DFT results

Task: estimate the r2SCAN+U+rVV10 result for C$_{4}$H$_{10}$CoKN$_{2}$O$_{7}$ (space group P2/c).
Answer: electron density-of-states effective mass 24 m₀, 300 K effective density of conduction-band states N$_{C}$ 3e+21 cm^-3, energy difference between the first and second conduction bands 0.00 eV, effective mass of a hole (m*$_{h}$) 5.3 m₀, in-plane hole effective mass 5.8 m₀ and hole density-of-states effective mass 5.5 m₀

Q: What does r2SCAN+rVV10 give for C32H30Cl2N6Pd (space group C2)?
A: The electron density-of-states effective mass is 6.8 m₀, the 300 K effective density of conduction-band states N$_{C}$ is 4.5e+20 cm^-3, the energy difference between the first and second conduction bands is 0.00 eV, the hole density-of-states effective mass is 22 m₀, the effective DOS N$_{v}$ (T = 300 K) is 2.6e+21 cm^-3 and the valence-band separation E$_{v1}$ − E$_{v2}$ is 0.10 eV.

Task: estimate the r2SCAN result for NaBaZr2F11 (space group I41/a).
Answer: electron density-of-states effective mass 23 m₀, 300 K effective density of conduction-band states N$_{C}$ 2.8e+21 cm^-3, energy difference between the first and second conduction bands 0.00 eV, effective mass of a hole (m*$_{h}$) 21 m₀, hole density-of-states effective mass 12 m₀ and effective DOS N$_{v}$ (T = 300 K) 1.1e+21 cm^-3

Task: estimate the r2SCAN+rVV10 result for Rb$_{3}$Au$_{3}$Cl$_{8}$ (space group C2/c).
Answer: electron density-of-states effective mass 2.4 m₀, 300 K effective density of conduction-band states N$_{C}$ 9.3e+19 cm^-3, energy difference between the first and second conduction bands 0.12 eV, effective mass of a hole (m*$_{h}$) 0.35 m₀, hole density-of-states effective mass 0.76 m₀ and effective DOS N$_{v}$ (T = 300 K) 1.6e+19 cm^-3

Task: estimate the r2SCAN+U result for CoFeCrO$_{4}$ (space group P4$_{1}$).
Answer: electron density-of-states effective mass 10 m₀, 300 K effective density of conduction-band states N$_{C}$ 8.4e+20 cm^-3, energy separation to the next conduction band of the same spin 0.00 eV, energy offset to the CBM of the other spin channel 0.77 eV, effective mass of a hole (m*$_{h}$) 7.8 m₀ and hole density-of-states effective mass 6.8 m₀

Q: What does r2SCAN+rVV10 give for BaCr$_{2}$Se$_{4}$ (space group Pmmn)?
A: The electron density-of-states effective mass is 5.8 m₀, the 300 K effective density of conduction-band states N$_{C}$ is 3.5e+20 cm^-3, the energy separation to the next conduction band of the same spin is 0.00 eV, the effective mass of a hole (m*$_{h}$) is 2.3 m₀, the hole density-of-states effective mass is 2.8 m₀ and the effective DOS N$_{v}$ (T = 300 K) is 1.2e+20 cm^-3.

Task: estimate the r2SCAN+rVV10 result for K3Pm2TmTe6 (space group C2/m).
Answer: electron density-of-states effective mass 1.4 m₀, 300 K effective density of conduction-band states N$_{C}$ 4e+19 cm^-3, energy difference between the first and second conduction bands 0.20 eV, effective mass of a hole (m*$_{h}$) 0.53 m₀, hole density-of-states effective mass 0.98 m₀ and effective DOS N$_{v}$ (T = 300 K) 2.5e+19 cm^-3

Task: estimate the r2SCAN+U result for CsZnMoF$_{6}$ (space group Imma).
Answer: electron density-of-states effective mass 0.35 m₀, 300 K effective density of conduction-band states N$_{C}$ 5.2e+18 cm^-3, energy separation to the next conduction band of the same spin 0.14 eV, energy offset to the CBM of the other spin channel 0.19 eV, effective mass of a hole (m*$_{h}$) 4.2 m₀ and hole density-of-states effective mass 5.1 m₀

Task: estimate the r2SCAN result for RaTiF6 (space group R-3m).
Answer: electron density-of-states effective mass 17 m₀, 300 K effective density of conduction-band states N$_{C}$ 1.7e+21 cm^-3, energy difference between the first and second conduction bands 0.00 eV, effective mass of a hole (m*$_{h}$) 3.6 m₀, hole density-of-states effective mass 4.2 m₀ and effective DOS N$_{v}$ (T = 300 K) 2.1e+20 cm^-3

Q: What does r2SCAN give for CaSnSi₄O₁₀ (space group P4/ncc)?
A: The electron density-of-states effective mass is 0.86 m₀, the 300 K effective density of conduction-band states N$_{C}$ is 2e+19 cm^-3, the energy difference between the first and second conduction bands is 0.21 eV, the effective mass of a hole (m*$_{h}$) is 18 m₀, the hole density-of-states effective mass is 19 m₀ and the effective DOS N$_{v}$ (T = 300 K) is 2.1e+21 cm^-3.

Task: estimate the r2SCAN result for Ce3AlVS7 (space group P63).
Answer: electron density-of-states effective mass 41 m₀, 300 K effective density of conduction-band states N$_{C}$ 6.6e+21 cm^-3, energy separation to the next conduction band of the same spin 0.00 eV, hole density-of-states effective mass 32 m₀, effective DOS N$_{v}$ (T = 300 K) 4.5e+21 cm^-3 and energy separation to the next valence band of the same spin 0.00 eV

Task: estimate the r2SCAN result for PaSiO4 (space group I41/amd).
Answer: electron density-of-states effective mass 9.7 m₀, 300 K effective density of conduction-band states N$_{C}$ 7.6e+20 cm^-3, energy separation to the next conduction band of the same spin 0.08 eV, effective mass of a hole (m*$_{h}$) 17 m₀, hole density-of-states effective mass 13 m₀ and effective DOS N$_{v}$ (T = 300 K) 1.2e+21 cm^-3

Q: What does r2SCAN give for Rb3Nb3O6(BO3)2 (space group P31m)?
A: The electron density-of-states effective mass is 0.85 m₀, the 300 K effective density of conduction-band states N$_{C}$ is 2e+19 cm^-3, the energy difference between the first and second conduction bands is 0.28 eV, the effective mass of a hole (m*$_{h}$) is 7.2 m₀, the hole density-of-states effective mass is 13 m₀ and the effective DOS N$_{v}$ (T = 300 K) is 1.2e+21 cm^-3.

Q: What does r2SCAN give for Rb3Ag2MgF9 (space group P-3m1)?
A: The electron density-of-states effective mass is 2.4 m₀, the 300 K effective density of conduction-band states N$_{C}$ is 9.3e+19 cm^-3, the energy separation to the next conduction band of the same spin is 0.00 eV, the effective mass of a hole (m*$_{h}$) is 1.9 m₀, the hole density-of-states effective mass is 2.5 m₀ and the effective DOS N$_{v}$ (T = 300 K) is 9.6e+19 cm^-3.

Q: What does r2SCAN give for SrSiF (space group R-3m)?
A: The electron density-of-states effective mass is 1.3 m₀, the 300 K effective density of conduction-band states N$_{C}$ is 3.8e+19 cm^-3, the energy difference between the first and second conduction bands is 1.56 eV, the effective mass of a hole (m*$_{h}$) is 1.3 m₀, the hole density-of-states effective mass is 3.5 m₀ and the effective DOS N$_{v}$ (T = 300 K) is 1.6e+20 cm^-3.

Q: What does r2SCAN give for K$_{4}$V$_{2}$O$_{5}$Se$_{2}$ (space group C2/m)?
A: The electron density-of-states effective mass is 2.2 m₀, the 300 K effective density of conduction-band states N$_{C}$ is 8.3e+19 cm^-3, the energy difference between the first and second conduction bands is 0.69 eV, the effective mass of a hole (m*$_{h}$) is 3.7 m₀, the hole density-of-states effective mass is 5.4 m₀ and the effective DOS N$_{v}$ (T = 300 K) is 3.1e+20 cm^-3.

Task: estimate the r2SCAN+rVV10 result for C$_{13}$H$_{9}$N$_{5}$O$_{5}$Zn (space group C2/c).
Answer: electron density-of-states effective mass 7.9 m₀, 300 K effective density of conduction-band states N$_{C}$ 5.6e+20 cm^-3, energy difference between the first and second conduction bands 0.03 eV, effective mass of a hole (m*$_{h}$) 7.9 m₀, hole density-of-states effective mass 8.5 m₀ and effective DOS N$_{v}$ (T = 300 K) 6.2e+20 cm^-3

Q: What does r2SCAN+U give for TlCoF$_{4}$ (space group C2/c)?
A: The electron density-of-states effective mass is 30 m₀, the 300 K effective density of conduction-band states N$_{C}$ is 4.1e+21 cm^-3, the energy separation to the next conduction band of the same spin is 0.00 eV, the effective mass of a hole (m*$_{h}$) is 2.0 m₀, the hole density-of-states effective mass is 2.3 m₀ and the effective DOS N$_{v}$ (T = 300 K) is 8.5e+19 cm^-3.

Task: estimate the r2SCAN+rVV10 result for Sr6N2Te3 (space group R-3c).
Answer: electron density-of-states effective mass 0.47 m₀, 300 K effective density of conduction-band states N$_{C}$ 8.1e+18 cm^-3, energy difference between the first and second conduction bands 0.09 eV, effective mass of a hole (m*$_{h}$) 0.83 m₀, hole density-of-states effective mass 0.90 m₀ and effective DOS N$_{v}$ (T = 300 K) 2.1e+19 cm^-3

Q: What does r2SCAN+rVV10 give for Tl2InPuBr8 (space group P2/m)?
A: The electron density-of-states effective mass is 7.3 m₀, the 300 K effective density of conduction-band states N$_{C}$ is 4.9e+20 cm^-3, the energy separation to the next conduction band of the same spin is 0.09 eV, the energy offset to the CBM of the other spin channel is 0.42 eV, the hole density-of-states effective mass is 18 m₀ and the effective DOS N$_{v}$ (T = 300 K) is 1.9e+21 cm^-3.

Task: estimate the r2SCAN result for Al$_{2}$Si$_{2}$O$_{7}$ (space group C2/m).
Answer: electron density-of-states effective mass 0.43 m₀, 300 K effective density of conduction-band states N$_{C}$ 7e+18 cm^-3, energy difference between the first and second conduction bands 3.70 eV, effective mass of a hole (m*$_{h}$) 4.3 m₀, hole density-of-states effective mass 9.1 m₀ and effective DOS N$_{v}$ (T = 300 K) 6.8e+20 cm^-3

Q: What does r2SCAN+U give for NaZnCo$_{2}$F$_{8}$ (space group Cmmm)?
A: The electron density-of-states effective mass is 13 m₀, the 300 K effective density of conduction-band states N$_{C}$ is 1.2e+21 cm^-3, the energy separation to the next conduction band of the same spin is 2.16 eV, the effective mass of a hole (m*$_{h}$) is 35 m₀, the hole density-of-states effective mass is 18 m₀ and the effective DOS N$_{v}$ (T = 300 K) is 1.8e+21 cm^-3.

Task: estimate the r2SCAN result for Ba2P2O7 (space group Pnma).
Answer: electron density-of-states effective mass 0.57 m₀, 300 K effective density of conduction-band states N$_{C}$ 1.1e+19 cm^-3, energy difference between the first and second conduction bands 0.51 eV, effective mass of a hole (m*$_{h}$) 4.1 m₀, hole density-of-states effective mass 5.8 m₀ and effective DOS N$_{v}$ (T = 300 K) 3.5e+20 cm^-3

Q: What does r2SCAN+U give for Na$_{3}$CoO$_{4}$ (space group Fmm2)?
A: The electron density-of-states effective mass is 6.7 m₀, the 300 K effective density of conduction-band states N$_{C}$ is 4.3e+20 cm^-3, the energy separation to the next conduction band of the same spin is 0.15 eV, the effective mass of a hole (m*$_{h}$) is 8.8 m₀, the hole density-of-states effective mass is 9.9 m₀ and the effective DOS N$_{v}$ (T = 300 K) is 7.8e+20 cm^-3.